Computed values

DFT (PBE) predicts that NbO₂ [I4₁/amd, #141] has a density of states within about 0.2 eV of the Fermi level of 0.243 states/eV per atom.